monoclinic ZrO2 (P21/c), Tc on Zr's site, charge +3, atom: O with 1 Tc at 1.79 Å and 2 Zr at 2.31 to 2.36 Å, 1.8 Å from the defect by r²SCAN → O Bader charge q (ground state) -0.95 e, change in O Bader charge relative to the perfect crystal 0.35 e
hydroxylated wurtzite ZnO(0001) with a bridging OH density of 5.6 × 10¹⁴ cm⁻², surface O atom (bonded to H and Zn; accepting an H bond from O; 0.6 Å above the adsorbate-free surface's top heavy atom) beside intact adsorbed SiMe3(NMe2), coverage 0.92 per nm² by r²SCAN on r²SCAN+rVV10 geometries (remark: the slab has an unscreened polarization field; a bond of the surface opens) → ground-state q_Bader(O) -1.29 e, Bader charge of O with the core hole (hole charge included) -0.83 e
bare amorphous HfO2, surface O atom (bonded to H and 2 Hf; 0.4 Å below the adsorbate-free surface's top heavy atom) beside reacted HF (split into F (on Hf) and H (on O)), coverage 0.84 per nm² by r²SCAN on r²SCAN+rVV10 geometries (remark: one small patch, and a learned potential made the glass; other products may be lower) → ground-state q_Bader(O) -1.31 e, Bader charge of O with the core hole (hole charge included) -0.82 e
bare zinc-blende ZnS(110), O atom (bonded to S and Zn of the surface; O-surface S 1.51 Å, O-surface Zn 1.96 Å; one of 2 alike) of reacted O3 (split into 3 × O (on S and Zn)), coverage 0.82 per nm² by r²SCAN on r²SCAN+rVV10 geometries (remark: other products may be lower) → ground-state q_Bader(O) -1.30 e, Bader charge of O with the core hole (hole charge included) -0.76 e, extra electrons in the adsorbate's Bader volumes with the core hole relative to the ground state (overestimate of charge transfer) 0.30, range (max − min) of O 1s shifts over like atoms in the initial-state approximation 0.08 eV
Si(100)-(2×1), with one H on each dimer atom, O atom (in NO; bonded to N) of reacted NO (inserted into a surface Si-Si bond), coverage 0.85 per nm² by r²SCAN on r²SCAN+rVV10 geometries (remark: other products may be lower; less sure, as electrons probably drifted into a level that the hole pulls down) → Bader charge of O with the core hole (hole charge included) -0.41 e, spin magnetic moment localised on the oxygen site with the core-level vacancy present 0.04 μB, extra electrons in the adsorbate's Bader volumes with the core hole relative to the ground state (overestimate of charge transfer) 0.80
ordered Hf₀.₅Zr₀.₅O₂ (Pc, #7), Al-La pair (AlHf–LaZr), polar orthorhombic phase, Hf and Zr in alternate (001) planes, charge -2 by r²SCAN → net Bader charge of one oxygen atom located 4.2 Å from the centre of the defect -1.35 e, net Bader charge of one oxygen atom located 4.3 Å from the centre of the defect -1.33 e, net Bader charge of one zirconium atom located 4.5 Å from the centre of the defect 2.66 e
hexagonal La₂O₃, Si-H pair (Si_La–Hᵢ), charge -2 by r²SCAN → net Bader charge of one oxygen atom located 4.1 Å from the centre of the defect -1.36 e, net Bader charge of one oxygen atom located 4.3 Å from the centre of the defect -1.34 e, net Bader charge of one lanthanum atom located 4.4 Å from the centre of the defect 2.07 e, net Bader charge of one lanthanum atom located 4.5 Å from the centre of the defect 2.07 e, net Bader charge of one lanthanum atom located 4.7 Å from the centre of the defect 2.08 e, net Bader charge of one oxygen atom located 4.9 Å from the centre of the defect -1.36 e
diamond(111) with a full monolayer of H, one on each top C, O atom (in OH; bonded to H, and to C of the surface) of reacted atomic O (turned into OH (with H from the slab, on C)), coverage 1.14 per nm² by r²SCAN on r²SCAN+rVV10 geometries (remark: other products may be lower) → ground-state q_Bader(O) -1.19 e, Bader charge of O with the core hole (hole charge included) -0.72 e, extra electrons in the adsorbate's Bader volumes with the core hole relative to the ground state (overestimate of charge transfer) 0.34
hydroxylated cubic bixbyite Y₂O₃(111) (3.1 bridging OH/nm²), O atom (in C2H3O2; bonded to C, and to Y of the surface) of reacted acetic acid (split into C2H3O2 (on Y) and H (on O)), coverage 0.52 per nm² by r²SCAN on r²SCAN+rVV10 geometries (remark: other products may be lower) → ground-state q_Bader(O) -1.28 e, Bader charge of O with the core hole (hole charge included) -0.73 e, extra electrons in the adsorbate's Bader volumes with the core hole relative to the ground state (overestimate of charge transfer) 0.15
α-cristobalite SiO₂(101) slab with single (Q3) silanols at a coverage of 4.9 nm⁻², surface O atom (bonded to H and Si, and to Fe of the adsorbate; level with the adsorbate-free surface's top heavy atom) beside the adsorbed product of the step O-H* + Fe(iPr-amd)2 → O-Fe(iPr-amd)* + HiPr-amd (iPr-amd = N,N'-diisopropylacetamidinato), coverage 0.61 per nm² by r²SCAN on r²SCAN+rVV10 geometries (remark: the product may have lower forms; less sure, as electrons probably drifted into a level that the hole pulls down) → Bader charge of O with the core hole (hole charge included) -0.94 e
pristine In₀.₅Ga₀.₅As(110), O atom (in O2; bonded to O, and to Ga of the surface) of reacted O3 (split into O2 (on As and Ga) and O (on As and Ga)), coverage 0.69 per nm² by r²SCAN on r²SCAN+rVV10 geometries (remark: the alloy is an ordered stand-in; other products may be lower; less sure, as electrons probably drifted into a level that the hole pulls down) → Bader charge of O with the core hole (hole charge included) -0.44 e, extra electrons in the adsorbate's Bader volumes with the core hole relative to the ground state (overestimate of charge transfer) 0.64
hafnon (HfSiO₄), F-vacancy pair (FO–VHf), charge -3 by r²SCAN → net Bader charge of one oxygen atom located 2.4 Å from the centre of the defect -1.44 e, mean Bader charge on 4 O atoms at 2.5 Å from the defect centre -1.46 e, net Bader charge of one silicon atom located 2.6 Å from the centre of the defect 3.19 e, net Bader charge of one hafnium atom located 2.9 Å from the centre of the defect 2.72 e, net Bader charge of one silicon atom located 2.9 Å from the centre of the defect 3.19 e, net Bader charge of one oxygen atom located 3.2 Å from the centre of the defect -1.44 e
NH₂/NH₃-terminated GaN(0001) (3:1, one adsorbate on each top Ga atom), O atom (in C2H3O2, which has no bond to the surface; bonded to C; accepting 2 H bonds from N; one of 2 alike) of reacted acetic acid (split into C2H3O2 (with no bond to the surface) and H (on N)), coverage 0.95 per nm² by r²SCAN on r²SCAN+rVV10 geometries (remark: the slab has an unscreened polarization field; other products may be lower) → ground-state q_Bader(O) -1.27 e, Bader charge of O with the core hole (hole charge included) -0.72 e, extra electrons in the adsorbate's Bader volumes with the core hole relative to the ground state (overestimate of charge transfer) 0.12, range (max − min) of O 1s shifts over like atoms in the initial-state approximation 0.19 eV
alpha-quartz GeO₂, F-Si pair (FO–SiGe), charge +1, atom: O with 1 Si at 1.62 Å and 1 Ge at 1.74 Å, 1.6 Å from the defect by r²SCAN → O Bader charge q (ground state) -1.46 e, change in O Bader charge relative to the perfect crystal -0.20 e
alpha-SnO, K replacing Sn (KSn), charge -1 by r²SCAN → mean Bader charge on 4 O atoms at 2.6 Å from the defect centre -1.31 e, mean Bader charge on 4 Sn atoms at 3.6 Å from the defect centre 1.30 e, mean Bader charge on 4 Sn atoms at 3.7 Å from the defect centre 1.32 e, mean Bader charge on 3 Sn atoms at 3.8 Å from the defect centre 1.31 e
alpha-Al₂O₃, F-La pair (FO–LaAl), charge +1 by r²SCAN → net Bader charge of one oxygen atom located 2.2 Å from the centre of the defect -1.58 e, mean Bader charge on 3 O atoms at 2.3 Å from the defect centre -1.60 e, net Bader charge of one aluminum atom located 2.3 Å from the centre of the defect 2.51 e, net Bader charge of one aluminum atom located 2.5 Å from the centre of the defect 2.51 e, net Bader charge of one oxygen atom located 2.6 Å from the centre of the defect -1.67 e, net Bader charge of one aluminum atom located 2.9 Å from the centre of the defect 2.51 e